With r2SCAN, we obtain for CaAuInAl (C2/m, No. 12) a states at Fermi level with spin-orbit coupling of 0.30 per eV per atom.
With r2SCAN, we obtain for NbMn3Rh4 (P4/mmm, No. 123) a field gradient Vzz (Nb) of -0.08 ×10²¹ V/m², a field gradient's asymmetry (Nb) of 0.00, a quadrupole coupling size (Nb) of 0.614 MHz, a highest NQR line (Nb) of 0.102 MHz, a field gradient Vzz (Rh) of 3.29 ×10²¹ V/m² and a field gradient's asymmetry (Rh) of 0.82.
With r2SCAN with spin–orbit coupling, we obtain for BiPdO3 (P21/m, No. 11) a valence spin splitting of 0.00 meV, a valence spin splitting coefficient α of 0.00 eV Å, a conduction spin splitting of 0.00 meV and a conduction spin splitting coefficient α of 0.00 eV Å.
Calculations on Rb3NpV2Se6 (C2/m, No. 12) with r2SCAN+rVV10 yield a magnetisation of 0.29 T and a spin polarisation at Fermi level of 100 %.
With r2SCAN, we obtain for CaMgAg4 (C2/m, No. 12) an absorption of a small sphere in water (400 to 700 nm) of 30 μm²/μm³ and an absorption of a small sphere in water (700 to 1350 nm) of 2.6 μm²/μm³.
With r2SCAN+rVV10, we obtain for KSnVTe4 (Pm, No. 6) a band centre from the valence band top (filled shells, V 3d) of -1.40 eV, an electrons per atom (filled shells, Te 5s) of 1.8, a band centre from the valence band top (filled shells, Te 5s) of -10.86 eV, an electrons per atom (filled shells, Te 5p) of 4.5 and a band centre from the valence band top (filled shells, Te 5p) of -2.27 eV.
Calculations on Cu17Mg7O24 (Pmm2) with r2SCAN yield an electron density of states mass of 2.0 m_e, an effective density of conduction states at 300 K of 7e+19 per cm³, a distance to the next conduction band of its spin of 0.39 eV, a distance to the conduction bottom of the other spin of 0.44 eV, a hole mass of 2.2 m_e and a hole density of states mass of 1.3 m_e.
Calculations on MgHfIn2 (P4/mmm) with r2SCAN yield an absorption of a small sphere in water (400 to 700 nm) of 12 μm²/μm³ and an absorption of a small sphere in water (700 to 1350 nm) of 5.4 μm²/μm³.
Calculations on Rh6IrPt (P4/mmm, No. 123) with r2SCAN yield a mean Bader charge (Rh) of 0.08 e, a mean Bader charge (Ir) of -0.14 e and a mean Bader charge (Pt) of -0.34 e.
Calculations on Li2CdP4O12 (Pnma, No. 62) with r2SCAN shifted to the HSE06 gap yield a refractive index at long wavelengths of 1.59, an electronic permittivity of 2.54, a refractive index at 589 nm of 1.61, a birefringence at long wavelengths of 0.026, a birefringence at 589 nm of 0.026 and a Abbe number of 79.
Calculations on C16H12N2O5Pb (C2/c) with r2SCAN+rVV10 yield a mean electron effective mass of 2.80 electron masses.
With r2SCAN, we obtain for Mg6ZnSn (Amm2) a states at the Fermi level per eV per atom of its element (Zn 3d) of 0.007, a states at the Fermi level per eV per atom of its element (Sn 5s) of 0.042 and a states at the Fermi level per eV per atom of its element (Sn 5p) of 0.52.
Calculations on Y4AuSe2S (P2/m, No. 10) with r2SCAN yield a mean Bader charge (Y) of 1.76 e, a mean Bader charge (Au) of -2.27 e, a mean Bader charge (Se) of -1.56 e and a mean Bader charge (S) of -1.66 e.
With r2SCAN, we obtain for FeNi4Al5 (P4/mmm, No. 123) (remark: With all its spins parallel, the crystal lies 18 meV per spin above this order in r2SCAN, which is far less than in the model. So its spins don't follow the model, and none of these values can be relied on) a mean spins with what they induce (Fe) of 2.19 μB.
With r2SCAN, we obtain for FePt2Zn (I4/mmm, No. 139) an absorption of a small sphere in water (400 to 700 nm) of 12 μm²/μm³ and an absorption of a small sphere in water (700 to 1350 nm) of 5.4 μm²/μm³.
Calculations on LaYBiAs (R3m, No. 160) with r2SCAN+rVV10 yield a colour CIELAB (L*) of 65, a colour CIELAB (a*) of 1, a colour CIELAB (b*) of -5 and a colour CIELAB (C*) of 5.